DFT results

diamond cubic Si (Fd-3m, no. 227), C_i–Au_Si pair, charge -2, spin 1/2, about Cs symmetry, nucleus: Si with 1 C at 1.82 Å, 3 Si at 2.34 to 2.49 Å and 1 Au at 2.52 Å, 1.82 Å from the atom with the most spin | DD-PBE0 on HSE06 geometries (remark: another electronic state than HSE06's) | atomic spin population (Voronoi partitioning) 0.011 electrons